Relaxed structures from a DFT study of interstitial Al at the C core of the basal 90° Shockley partial in SiC (P63mc)

They can include metastable forms and reference structures, such as a clean host or a free molecule. Learned potentials proposed many of the starting structures, and made any amorphous part.

The defect in the dipole's cell (AlC448Si448, charge +1), relaxed in r2SCAN:
897
Lattice="19.5527 -20.1928 -1.5565 17.7566 20.1928 1.5522 0 0 12.3107" pbc="T T T"
Si 8.969 -2.363 -0.141
C 17.558 -17.967 -0.018
Si 19.351 -17.344 -0.014
C 19.444 -15.452 -0.014
Si 15.935 -14.79 -0.014
Si 21.235 -14.828 -0.013
C 15.967 -12.902 -0.014
C 21.279 -12.927 -0.014
Si 14.206 -12.267 -0.014
Si 19.51 -12.29 -0.014
Si 24.853 -12.327 -0.017
C 14.205 -10.396 -0.015
C 19.521 -10.399 -0.014
C 24.866 -10.413 -0.015
Si 12.431 -9.781 -0.015
Si 17.744 -9.766 -0.014
Si 23.085 -9.767 -0.014
Si 28.432 -9.777 -0.016
C 12.415 -7.909 -0.019
C 17.725 -7.875 -0.015
C 23.079 -7.855 -0.013
C 28.438 -7.844 -0.011
Si 8.877 -7.329 -0.02
Si 14.176 -7.278 -0.015
Si 19.496 -7.246 -0.015
Si 24.859 -7.212 -0.012
Si 30.229 -7.219 -0.019
C 8.878 -5.471 -0.033
C 14.139 -5.402 -0.016
C 19.448 -5.356 -0.016
C 24.833 -5.296 -0.008
C 30.251 -5.298 -0.024
Si 10.645 -4.877 -0.011
Si 5.388 -4.814 -0.019
Si 15.887 -4.748 -0.014
Si 21.213 -4.714 -0.015
Si 32.068 -4.7 -0.014
Si 26.619 -4.633 0.025
C 10.651 -3.051 0.003
C 5.452 -2.939 -0.016
C 15.797 -2.858 -0.013
C 21.109 -2.817 -0.02
C 32.143 -2.79 -0.02
Si 14.012 -2.252 -0.013
Si 3.74 -2.248 -0.001
Si 19.294 -2.202 -0.019
Si 24.659 -2.129 0.007
Si 30.362 -2.119 -0.032
C 13.834 -0.365 -0.007
C 3.903 -0.348 0.014
C 19.108 -0.315 -0.023
C 35.958 -0.308 -0.014
Si 12.027 0.225 0.025
Si 5.729 0.269 0.03
C 26.57 -2.692 0.082
Si 27.187 0.547 0.348
C 8.074 -2.912 1.448
Si 9.472 0.193 1.376
Si 25.079 0.539 1.413
C 20.205 -17.986 1.529
Si 22.016 -17.37 1.532
C 22.108 -15.474 1.528
C 16.797 -15.432 1.524
Si 23.912 -14.863 1.525
Si 18.577 -14.808 1.524
C 23.95 -12.952 1.523
C 13.325 -12.876 1.526
C 18.619 -12.914 1.524
Si 16.855 -12.279 1.524
Si 22.176 -12.304 1.524
C 11.549 -10.398 1.527
C 16.86 -10.397 1.524
C 22.191 -10.403 1.524
C 27.537 -10.422 1.522
Si 9.773 -9.792 1.526
Si 15.086 -9.772 1.525
Si 20.41 -9.767 1.525
Si 25.76 -9.769 1.524
C 9.765 -7.926 1.519
C 15.068 -7.89 1.523
C 20.395 -7.868 1.525
C 25.761 -7.844 1.527
Si 11.535 -7.317 1.527
Si 16.831 -7.258 1.524
Si 22.171 -7.235 1.525
Si 27.546 -7.203 1.532
C 11.519 -5.461 1.531
C 6.256 -5.434 1.521
C 16.788 -5.375 1.522
C 22.127 -5.338 1.526
C 27.554 -5.279 1.542
Si 8.025 -4.817 1.491
Si 13.258 -4.787 1.526
Si 18.543 -4.732 1.523
Si 23.898 -4.687 1.529
Si 29.377 -4.669 1.529
C 2.841 -2.879 1.531
C 13.202 -2.9 1.532
C 18.447 -2.839 1.521
C 23.791 -2.788 1.529
C 29.444 -2.766 1.529
Si 6.32 -2.337 1.523
Si 11.433 -2.319 1.524
Si 16.653 -2.221 1.521
Si 21.957 -2.182 1.525
Si 33.093 -2.181 1.525
C 1.261 -0.323 1.534
C 16.489 -0.334 1.515
C 21.724 -0.297 1.522
C 33.325 -0.285 1.501
Si 3.047 0.298 1.532
Si 14.702 0.291 1.509
Si 19.925 0.328 1.528
Si 35.128 0.335 1.522
Si 29.918 0.402 1.516
C 8.981 2.06 1.453
C 3.317 2.186 1.541
C 14.449 2.181 1.516
C 19.749 2.219 1.533
C 24.923 2.385 1.547
Si 10.806 2.738 1.509
Si 5.152 2.791 1.535
Si 16.2 2.828 1.525
Si 21.485 2.869 1.534
Si 31.852 2.901 1.54
C 10.7 4.644 1.53
C 5.238 4.686 1.539
C 16.093 4.717 1.534
C 21.411 4.752 1.54
C 31.916 4.784 1.54
Si 7.058 5.274 1.525
Si 12.483 5.308 1.536
Si 17.857 5.359 1.536
Si 23.156 5.411 1.547
Si 28.429 5.47 1.545
C 7.077 7.203 1.534
C 12.448 7.22 1.538
C 17.809 7.252 1.539
C 23.126 7.288 1.546
C 28.428 7.332 1.541
Si 10.655 7.843 1.535
Si 16.02 7.868 1.538
Si 21.347 7.892 1.543
Si 26.654 7.928 1.547
C 10.658 9.763 1.539
C 16.007 9.762 1.54
C 21.33 9.769 1.543
C 26.645 9.787 1.541
Si 14.228 10.396 1.54
Si 19.556 10.395 1.542
Si 24.868 10.394 1.542
C 14.243 12.303 1.543
C 19.564 12.284 1.543
C 24.865 12.261 1.54
Si 16.03 12.923 1.544
Si 21.339 12.897 1.542
C 16.076 14.818 1.546
C 21.371 14.776 1.544
Si 17.869 15.442 1.546
C 17.965 17.339 1.548
Si 16.221 17.988 1.547
Si 27.655 -2.108 1.597
C 6.293 -0.507 1.574
C 11.271 -0.435 1.557
C 30.077 2.291 1.553
Si 26.668 3.003 1.594
C 26.67 4.853 1.569
C 28.147 -0.244 1.716
C 8.88 -5.449 3.039
Si 8.883 -2.343 3.027
Si 24.692 -2.131 3.039
C 8.856 -0.481 3.046
C 13.93 -0.371 3.046
C 30.785 -0.253 3.014
C 24.427 -0.243 2.997
Si 12.172 0.244 3.01
Si 22.569 0.361 3.044
C 11.787 2.088 2.988
Si 7.95 2.651 2.985
C 7.964 4.589 3.049
C 17.554 -17.966 3.062
Si 19.348 -17.343 3.065
C 19.441 -15.451 3.064
Si 15.945 -14.777 3.063
Si 21.232 -14.827 3.064
C 15.974 -12.895 3.064
C 21.277 -12.927 3.062
Si 14.208 -12.269 3.066
Si 19.508 -12.29 3.063
Si 24.856 -12.328 3.058
C 14.207 -10.398 3.065
C 19.52 -10.399 3.064
C 24.867 -10.413 3.062
Si 12.433 -9.783 3.066
Si 17.743 -9.767 3.064
Si 23.086 -9.768 3.063
Si 28.432 -9.775 3.063
C 12.421 -7.915 3.065
C 17.725 -7.876 3.064
C 23.079 -7.855 3.064
C 28.438 -7.843 3.071
Si 8.881 -7.317 3.052
Si 14.181 -7.28 3.062
Si 19.495 -7.247 3.064
Si 24.859 -7.212 3.065
Si 30.229 -7.219 3.073
C 14.15 -5.405 3.061
C 19.447 -5.357 3.065
C 24.835 -5.299 3.065
C 30.253 -5.298 3.08
Si 5.383 -4.823 3.063
Si 10.64 -4.832 3.059
Si 15.898 -4.752 3.063
Si 21.211 -4.716 3.065
Si 32.075 -4.707 3.071
Si 26.621 -4.635 3.071
C 5.438 -2.954 3.06
C 10.627 -2.962 3.067
C 15.824 -2.864 3.063
C 21.103 -2.821 3.064
C 32.162 -2.807 3.076
C 26.575 -2.697 3.071
Si 3.723 -2.259 3.069
Si 14.052 -2.254 3.059
Si 19.29 -2.205 3.066
Si 30.395 -2.125 3.067
C 3.822 -0.358 3.075
C 19.091 -0.319 3.063
C 35.956 -0.307 3.072
Si 5.586 0.247 3.065
Si 0.454 0.316 3.088
Si 17.296 0.31 3.068
Si 32.541 0.366 3.052
C 6.036 2.111 3.063
C 17.102 2.202 3.07
C 22.371 2.247 3.075
C 32.695 2.256 3.073
C 27.527 2.379 3.14
Si 13.517 2.792 3.06
Si 18.85 2.844 3.071
Si 24.08 2.936 3.097
Si 34.472 2.873 3.073
Si 29.276 3.006 3.087
C 13.405 4.688 3.074
C 18.759 4.731 3.075
C 24.041 4.805 3.096
C 29.299 4.856 3.079
Si 9.772 5.272 3.07
Si 15.178 5.339 3.076
Si 20.513 5.377 3.078
Si 31.069 5.444 3.078
Si 25.788 5.455 3.103
C 9.754 7.204 3.066
C 15.134 7.24 3.077
C 20.472 7.265 3.08
C 25.775 7.32 3.09
Si 7.979 7.847 3.071
Si 13.341 7.858 3.077
Si 18.689 7.879 3.079
Si 23.998 7.913 3.085
Si 29.312 7.931 3.081
C 13.333 9.764 3.079
C 18.672 9.764 3.08
C 23.986 9.778 3.081
Si 11.552 10.407 3.079
Si 16.896 10.395 3.08
Si 22.213 10.397 3.081
C 11.562 12.334 3.082
C 16.91 12.293 3.082
C 22.217 12.279 3.081
Si 13.358 12.942 3.081
Si 18.689 12.913 3.082
Si 23.992 12.884 3.077
C 13.397 14.845 3.083
C 18.731 14.802 3.084
Si 20.513 15.42 3.081
Si 15.204 15.459 3.084
C 15.3 17.36 3.085
Si 18.865 17.972 3.086
Si 27.861 0.572 3.425
C 8.01 -2.989 4.542
Si 9.93 0.115 4.476
Si 7.81 0.167 4.489
Si 29.97 0.545 4.483
C 20.204 -17.983 4.603
Si 22.014 -17.364 4.609
C 22.107 -15.471 4.601
C 16.795 -15.433 4.602
Si 23.912 -14.861 4.597
Si 18.576 -14.808 4.603
C 23.95 -12.95 4.596
C 13.322 -12.882 4.604
C 18.618 -12.914 4.603
Si 16.855 -12.278 4.604
Si 22.176 -12.303 4.6
C 11.55 -10.398 4.604
C 16.86 -10.396 4.604
C 22.191 -10.402 4.602
C 27.536 -10.422 4.598
Si 9.774 -9.791 4.6
Si 15.086 -9.769 4.604
Si 20.41 -9.766 4.602
Si 25.76 -9.767 4.601
C 9.767 -7.925 4.59
C 15.067 -7.887 4.604
C 20.397 -7.865 4.603
C 25.759 -7.842 4.604
Si 11.533 -7.306 4.598
Si 16.831 -7.257 4.604
Si 22.174 -7.232 4.603
Si 27.541 -7.194 4.61
C 6.24 -5.455 4.603
C 11.52 -5.441 4.596
C 16.787 -5.374 4.606
C 22.134 -5.333 4.604
C 27.532 -5.255 4.621
Si 8.005 -4.853 4.577
Si 13.272 -4.793 4.601
Si 18.542 -4.731 4.605
Si 23.909 -4.68 4.603
Si 29.332 -4.62 4.606
C 2.851 -2.874 4.622
C 13.239 -2.916 4.603
C 18.442 -2.839 4.607
C 23.824 -2.772 4.595
C 29.328 -2.64 4.601
Si 6.28 -2.357 4.603
Si 11.488 -2.346 4.596
Si 16.648 -2.222 4.61
Si 21.968 -2.18 4.598
Si 33.105 -2.182 4.606
C 6.202 -0.477 4.644
C 11.564 -0.462 4.604
C 1.295 -0.325 4.639
C 16.473 -0.336 4.617
C 21.726 -0.297 4.577
C 33.328 -0.286 4.603
Si 14.678 0.287 4.624
Si 19.922 0.327 4.597
Si 35.128 0.336 4.613
Si 25.126 0.392 4.59
C 8.719 1.895 4.552
C 3.34 2.176 4.632
C 14.436 2.177 4.614
C 19.744 2.219 4.61
C 24.967 2.286 4.626
C 30.131 2.391 4.617
Al 10.827 2.733 4.601
Si 5.179 2.767 4.632
Si 16.193 2.824 4.613
Si 21.479 2.869 4.611
Si 31.885 2.943 4.614
C 5.248 4.669 4.619
C 10.669 4.704 4.606
C 16.093 4.714 4.614
C 21.408 4.753 4.617
C 26.668 4.84 4.644
C 31.934 4.812 4.616
Si 7.066 5.263 4.597
Si 12.468 5.308 4.611
Si 17.856 5.357 4.615
Si 23.15 5.423 4.624
Si 28.428 5.459 4.628
C 7.081 7.198 4.607
C 12.45 7.224 4.614
C 17.809 7.251 4.617
C 23.122 7.296 4.623
C 28.428 7.325 4.621
Si 10.654 7.84 4.612
Si 16.021 7.869 4.617
Si 21.345 7.895 4.619
Si 26.655 7.928 4.625
C 10.657 9.762 4.617
C 16.008 9.763 4.618
C 21.329 9.771 4.619
C 26.645 9.787 4.618
Si 14.228 10.398 4.618
Si 19.555 10.395 4.619
Si 24.87 10.397 4.618
C 14.243 12.306 4.62
C 19.563 12.284 4.621
C 24.867 12.269 4.616
Si 16.031 12.924 4.621
Si 21.336 12.896 4.62
C 16.077 14.819 4.623
C 21.366 14.774 4.621
Si 17.87 15.444 4.624
C 17.969 17.343 4.629
Si 16.222 17.988 4.627
Si 27.386 -2.08 4.664
Si 3.104 0.288 4.665
Si 26.671 2.984 4.667
C 26.901 -0.238 4.778
C 8.877 -0.507 5.852
C 17.556 -17.966 6.137
Si 19.348 -17.34 6.141
C 19.443 -15.449 6.141
Si 15.934 -14.79 6.141
Si 21.233 -14.825 6.14
C 15.967 -12.902 6.141
C 21.278 -12.925 6.139
Si 14.205 -12.267 6.142
Si 19.509 -12.289 6.14
Si 24.852 -12.323 6.134
C 14.204 -10.395 6.142
C 19.521 -10.398 6.141
C 24.865 -10.411 6.139
Si 12.43 -9.778 6.143
Si 17.744 -9.765 6.142
Si 23.085 -9.766 6.141
Si 28.432 -9.776 6.138
C 12.415 -7.905 6.141
C 17.726 -7.874 6.143
C 23.078 -7.854 6.142
C 28.438 -7.844 6.144
Si 8.884 -7.333 6.127
Si 14.177 -7.276 6.144
Si 19.496 -7.246 6.143
Si 24.859 -7.211 6.144
Si 30.229 -7.219 6.136
C 8.885 -5.48 6.108
C 14.142 -5.4 6.148
C 19.448 -5.356 6.144
C 24.833 -5.296 6.148
C 30.251 -5.298 6.132
Si 5.384 -4.825 6.149
Si 10.635 -4.832 6.129
Si 15.891 -4.749 6.146
Si 21.212 -4.714 6.142
Si 32.069 -4.7 6.141
C 10.618 -2.962 6.116
C 21.107 -2.816 6.14
C 32.144 -2.79 6.135
Si 8.872 -2.364 6.053
Si 19.291 -2.202 6.145
Si 30.362 -2.119 6.123
C 19.096 -0.316 6.148
C 24.267 -0.264 6.101
C 35.965 -0.308 6.148
C 30.623 -0.222 6.076
Si 22.512 0.355 6.127
Si 32.479 0.373 6.121
C 22.363 2.247 6.147
Si 7.958 2.68 6.146
Si 24.076 2.94 6.148
C 7.965 4.609 6.13
Si 9.773 5.28 6.141
Si 7.978 7.849 6.148
Si 26.619 -4.633 6.181
C 5.444 -2.944 6.161
C 15.807 -2.86 6.152
C 26.569 -2.692 6.237
Si 3.738 -2.254 6.176
Si 14.028 -2.251 6.159
Si 24.658 -2.129 6.162
C 3.945 -0.359 6.245
C 13.876 -0.37 6.19
Si 0.451 0.319 6.167
Si 12.102 0.252 6.236
Si 17.286 0.311 6.162
C 6.074 2.107 6.191
C 11.78 2.098 6.221
C 17.099 2.202 6.156
C 32.684 2.257 6.151
C 27.517 2.359 6.217
Si 13.51 2.79 6.162
Si 18.849 2.843 6.153
Si 34.467 2.871 6.153
Si 29.269 2.959 6.171
C 13.403 4.688 6.15
C 18.759 4.73 6.155
C 24.039 4.806 6.155
C 29.293 4.827 6.165
Si 15.176 5.337 6.152
Si 20.513 5.376 6.156
Si 31.063 5.435 6.157
Si 25.788 5.454 6.176
C 9.756 7.208 6.158
C 15.134 7.239 6.154
C 20.472 7.264 6.158
C 25.775 7.319 6.166
Si 13.342 7.857 6.153
Si 18.689 7.878 6.157
Si 23.998 7.913 6.161
Si 29.312 7.933 6.158
C 13.335 9.762 6.157
C 18.672 9.764 6.158
C 23.986 9.779 6.157
Si 11.554 10.403 6.157
Si 16.896 10.395 6.158
Si 22.21 10.394 6.158
C 11.568 12.323 6.16
C 16.909 12.294 6.16
C 22.211 12.272 6.158
Si 13.361 12.939 6.161
Si 18.689 12.913 6.16
Si 23.985 12.873 6.156
C 13.403 14.841 6.164
C 18.733 14.803 6.163
Si 20.516 15.422 6.165
Si 15.208 15.458 6.164
C 15.307 17.358 6.166
Si 18.873 17.971 6.174
Si 5.793 0.214 6.318
Si 27.186 0.547 6.502
Si 9.312 0.22 7.479
Si 8.012 -4.885 7.641
C 8.034 -3.051 7.581
Si 25.079 0.539 7.567
C 8.977 2.103 7.628
C 20.2 -17.981 7.682
Si 22.011 -17.358 7.685
C 22.106 -15.466 7.68
C 16.797 -15.431 7.679
Si 23.911 -14.855 7.674
Si 18.576 -14.806 7.679
C 13.325 -12.876 7.681
C 18.619 -12.912 7.679
C 23.949 -12.946 7.675
Si 16.854 -12.278 7.679
Si 22.175 -12.301 7.678
C 11.549 -10.4 7.681
C 16.859 -10.396 7.68
C 22.191 -10.401 7.68
C 27.538 -10.424 7.677
Si 9.774 -9.793 7.681
Si 15.085 -9.77 7.681
Si 20.41 -9.766 7.68
Si 25.76 -9.769 7.678
C 9.763 -7.927 7.673
C 15.067 -7.888 7.681
C 20.396 -7.867 7.681
C 25.761 -7.844 7.682
Si 11.526 -7.301 7.678
Si 16.83 -7.256 7.682
Si 22.171 -7.235 7.681
Si 27.546 -7.204 7.687
C 6.239 -5.465 7.682
C 11.5 -5.432 7.677
C 16.784 -5.372 7.685
C 22.128 -5.338 7.682
C 27.554 -5.279 7.697
Si 13.242 -4.773 7.68
Si 18.54 -4.73 7.683
Si 23.899 -4.687 7.685
Si 29.377 -4.669 7.684
C 2.846 -2.882 7.703
C 13.162 -2.884 7.684
C 18.437 -2.836 7.685
C 23.792 -2.788 7.685
C 29.444 -2.766 7.684
Si 6.336 -2.376 7.709
Si 11.38 -2.287 7.676
Si 16.637 -2.218 7.693
Si 21.957 -2.182 7.683
Si 33.092 -2.181 7.679
C 11.131 -0.41 7.703
C 1.281 -0.323 7.708
C 16.445 -0.332 7.712
C 21.724 -0.296 7.679
C 33.321 -0.285 7.655
Si 3.078 0.298 7.734
Si 14.631 0.288 7.738
Si 19.925 0.329 7.688
Si 35.124 0.337 7.676
Si 29.917 0.402 7.669
C 3.322 2.188 7.706
C 14.434 2.179 7.711
C 19.75 2.22 7.69
C 30.077 2.291 7.708
C 24.924 2.385 7.701
Si 10.788 2.746 7.683
Si 5.159 2.785 7.706
Si 16.19 2.824 7.699
Si 21.486 2.87 7.69
Si 31.851 2.901 7.694
Si 26.668 3.003 7.748
C 5.241 4.684 7.69
C 10.7 4.651 7.684
C 16.088 4.713 7.693
C 21.411 4.752 7.696
C 31.916 4.784 7.695
C 26.67 4.853 7.723
Si 7.056 5.286 7.669
Si 12.481 5.309 7.688
Si 17.853 5.357 7.694
Si 23.156 5.411 7.702
Si 28.429 5.469 7.7
C 7.076 7.211 7.682
C 12.448 7.221 7.691
C 17.807 7.251 7.695
C 23.126 7.288 7.7
C 28.428 7.331 7.696
Si 10.656 7.845 7.693
Si 16.019 7.866 7.695
Si 21.347 7.89 7.697
Si 26.655 7.929 7.702
C 10.658 9.764 7.696
C 16.007 9.761 7.697
C 21.329 9.766 7.696
C 26.646 9.789 7.695
Si 14.228 10.396 7.697
Si 19.555 10.394 7.697
Si 24.869 10.394 7.696
C 14.244 12.303 7.7
C 19.563 12.283 7.698
C 24.866 12.262 7.693
Si 16.031 12.923 7.7
Si 21.336 12.894 7.698
C 16.077 14.818 7.702
C 21.367 14.773 7.702
Si 17.87 15.442 7.704
C 17.97 17.339 7.71
Si 16.225 17.987 7.705
Si 27.655 -2.108 7.752
C 6.684 -0.544 7.936
C 28.147 -0.244 7.87
C 8.233 -0.536 8.741
Si 8.78 -2.358 9.108
C 17.551 -17.965 9.216
Si 19.344 -17.339 9.218
C 19.441 -15.448 9.218
Si 15.945 -14.777 9.219
Si 21.232 -14.823 9.218
C 15.973 -12.894 9.22
C 21.277 -12.923 9.218
Si 14.207 -12.268 9.221
Si 19.508 -12.289 9.219
Si 24.854 -12.324 9.214
C 14.205 -10.397 9.22
C 19.52 -10.399 9.219
C 24.866 -10.411 9.218
Si 12.431 -9.78 9.218
Si 17.743 -9.767 9.22
Si 23.085 -9.767 9.219
Si 28.431 -9.778 9.219
C 12.415 -7.91 9.213
C 17.725 -7.875 9.22
C 23.079 -7.855 9.22
C 28.438 -7.845 9.227
Si 8.879 -7.332 9.213
Si 14.174 -7.275 9.216
Si 19.495 -7.246 9.22
Si 24.86 -7.213 9.22
Si 30.229 -7.22 9.228
C 8.871 -5.475 9.198
C 14.135 -5.398 9.215
C 19.446 -5.357 9.221
C 24.836 -5.3 9.22
C 30.252 -5.299 9.236
Si 5.388 -4.826 9.231
Si 10.61 -4.818 9.209
Si 15.88 -4.744 9.22
Si 21.21 -4.715 9.221
Si 32.074 -4.707 9.226
Si 26.622 -4.636 9.226
C 5.457 -2.951 9.247
C 10.559 -2.926 9.212
C 15.78 -2.851 9.223
C 21.102 -2.82 9.221
C 32.16 -2.807 9.23
C 26.577 -2.697 9.227
Si 3.746 -2.256 9.239
Si 13.983 -2.244 9.229
Si 19.288 -2.202 9.223
Si 24.694 -2.131 9.194
Si 30.393 -2.125 9.222
C 19.09 -0.317 9.221
C 30.782 -0.253 9.169
C 35.948 -0.306 9.224
C 24.431 -0.242 9.151
Si 0.442 0.32 9.239
Si 17.292 0.313 9.232
Si 22.574 0.362 9.197
Si 32.538 0.367 9.206
C 6.047 2.124 9.226
C 17.107 2.205 9.232
C 22.374 2.248 9.229
C 32.694 2.257 9.228
Si 7.936 2.716 9.161
Si 13.477 2.777 9.239
Si 18.852 2.846 9.228
Si 34.471 2.875 9.227
Si 29.276 3.006 9.241
C 7.952 4.633 9.195
C 13.39 4.676 9.231
C 18.759 4.732 9.231
C 29.299 4.855 9.234
Si 9.765 5.266 9.219
Si 15.17 5.331 9.232
Si 20.514 5.378 9.234
Si 31.069 5.444 9.234
C 9.76 7.195 9.23
C 15.128 7.235 9.233
C 20.472 7.264 9.236
C 25.776 7.32 9.244
Si 7.979 7.845 9.226
Si 13.336 7.852 9.233
Si 18.689 7.878 9.234
Si 23.999 7.912 9.239
Si 29.311 7.931 9.236
C 13.331 9.76 9.236
C 18.672 9.763 9.235
C 23.985 9.777 9.235
Si 11.551 10.407 9.235
Si 16.896 10.394 9.236
Si 22.21 10.391 9.236
C 11.562 12.334 9.238
C 16.91 12.292 9.238
C 22.21 12.268 9.236
Si 13.358 12.941 9.237
Si 18.689 12.911 9.238
Si 23.982 12.866 9.234
C 13.396 14.844 9.238
C 18.732 14.8 9.242
Si 20.514 15.418 9.244
Si 15.204 15.459 9.24
C 15.299 17.36 9.24
C 3.917 -0.356 9.258
C 13.716 -0.364 9.274
Si 5.718 0.233 9.306
Si 11.82 0.223 9.315
C 11.678 2.117 9.254
C 27.527 2.379 9.295
Si 24.082 2.937 9.252
C 24.042 4.806 9.251
Si 25.789 5.456 9.258
Si 18.871 17.971 9.251
Si 27.86 0.572 9.578
Si 8.287 0.205 10.534
Si 29.971 0.545 10.64
Si 11.528 -7.31 10.748
C 11.505 -5.447 10.741
Si 8.008 -4.857 10.734
C 8.035 -2.997 10.702
C 23.827 -2.772 10.749
C 21.734 -0.296 10.729
Si 19.933 0.329 10.746
Si 25.128 0.392 10.745
C 8.784 2.066 10.689
C 20.201 -17.982 10.755
Si 22.01 -17.359 10.756
C 22.106 -15.467 10.755
C 16.796 -15.433 10.758
Si 23.911 -14.855 10.752
Si 18.576 -14.809 10.759
C 13.322 -12.882 10.76
C 18.619 -12.914 10.758
C 23.949 -12.947 10.753
Si 16.855 -12.278 10.759
Si 22.176 -12.302 10.756
C 11.549 -10.398 10.758
C 16.859 -10.396 10.759
C 22.191 -10.402 10.757
C 27.537 -10.427 10.756
Si 9.773 -9.793 10.759
Si 15.085 -9.769 10.758
Si 20.41 -9.766 10.758
Si 25.76 -9.77 10.757
C 9.762 -7.928 10.753
C 15.065 -7.886 10.756
C 20.398 -7.866 10.758
C 25.76 -7.843 10.76
Si 16.829 -7.256 10.757
Si 22.174 -7.232 10.758
Si 27.542 -7.195 10.765
C 6.246 -5.463 10.761
C 16.781 -5.371 10.757
C 22.135 -5.333 10.758
C 27.532 -5.256 10.776
Si 13.249 -4.79 10.756
Si 18.537 -4.73 10.758
Si 23.911 -4.68 10.758
Si 29.332 -4.621 10.761
C 2.847 -2.877 10.772
C 13.181 -2.91 10.761
C 18.432 -2.836 10.758
C 29.328 -2.64 10.757
Si 11.404 -2.359 10.784
Si 6.34 -2.302 10.78
Si 16.632 -2.217 10.758
Si 21.972 -2.18 10.751
Si 33.102 -2.182 10.761
Si 27.388 -2.08 10.819
C 1.282 -0.322 10.775
C 16.445 -0.331 10.759
C 33.323 -0.286 10.757
Si 3.084 0.299 10.784
Si 14.63 0.287 10.767
Si 35.121 0.337 10.765
C 3.33 2.189 10.777
C 14.429 2.178 10.765
C 19.752 2.22 10.763
C 24.968 2.287 10.782
C 30.131 2.39 10.773
Si 10.695 2.672 10.759
Si 5.173 2.791 10.773
Si 16.19 2.824 10.765
Si 21.484 2.87 10.766
Si 31.885 2.943 10.77
Si 26.671 2.984 10.823
C 10.659 4.607 10.765
C 5.243 4.687 10.768
C 16.09 4.713 10.769
C 21.41 4.754 10.772
C 26.668 4.84 10.799
C 31.934 4.812 10.771
Si 7.061 5.28 10.754
Si 12.461 5.285 10.767
Si 17.855 5.357 10.77
Si 23.151 5.423 10.779
Si 28.429 5.458 10.783
C 7.079 7.207 10.765
C 12.439 7.206 10.77
C 17.808 7.251 10.773
C 23.123 7.296 10.778
C 28.428 7.324 10.777
Si 10.654 7.839 10.769
Si 16.019 7.866 10.772
Si 21.345 7.893 10.775
Si 26.655 7.927 10.781
C 10.657 9.76 10.773
C 16.007 9.761 10.773
C 21.328 9.768 10.775
C 26.646 9.786 10.774
Si 14.228 10.396 10.774
Si 19.555 10.394 10.775
Si 24.869 10.391 10.774
C 14.243 12.305 10.776
C 19.563 12.283 10.777
C 24.864 12.258 10.772
Si 16.03 12.923 10.776
Si 21.337 12.893 10.776
C 16.076 14.818 10.778
C 21.369 14.771 10.779
Si 17.869 15.442 10.78
C 17.965 17.34 10.784
Si 16.218 17.988 10.781
C 6.517 -0.406 10.85
C 26.903 -0.238 10.933
C 11.008 -0.532 10.982
C 9.451 -0.554 11.753
C 30.623 -0.222 12.233
C 24.27 -0.265 12.257
Si 0.44 0.32 12.307
Si 17.304 0.313 12.288
Si 22.515 0.355 12.281
Si 32.48 0.373 12.278
C 6.051 2.143 12.325
C 11.713 2.115 12.275
C 17.11 2.204 12.298
C 22.365 2.247 12.302
C 32.684 2.257 12.307
Si 7.942 2.69 12.27
Si 13.496 2.791 12.295
Si 18.855 2.845 12.302
Si 24.077 2.94 12.304
Si 34.468 2.871 12.309
Si 29.269 2.959 12.328
C 7.956 4.617 12.296
C 13.398 4.683 12.305
C 18.761 4.731 12.308
C 24.039 4.806 12.311
C 29.294 4.827 12.321
Si 9.764 5.263 12.304
Si 15.175 5.336 12.306
Si 20.515 5.377 12.311
Si 31.063 5.435 12.312
Si 25.789 5.453 12.332
C 9.759 7.194 12.306
C 15.131 7.237 12.31
C 20.473 7.264 12.314
C 25.775 7.318 12.321
Si 7.979 7.843 12.307
Si 13.337 7.851 12.308
Si 18.69 7.878 12.312
Si 23.999 7.911 12.318
Si 29.312 7.933 12.313
C 13.333 9.758 12.31
C 18.673 9.764 12.313
C 23.985 9.776 12.314
Si 11.554 10.403 12.312
Si 16.896 10.395 12.313
Si 22.211 10.392 12.314
C 11.568 12.322 12.315
C 16.91 12.293 12.315
C 22.212 12.27 12.314
Si 13.36 12.939 12.316
Si 18.689 12.912 12.315
Si 23.986 12.868 12.312
C 13.402 14.841 12.319
C 18.732 14.802 12.318
Si 20.515 15.421 12.318
Si 15.206 15.458 12.318
C 15.304 17.358 12.32
Si 18.87 17.972 12.323
C 27.517 2.359 12.373
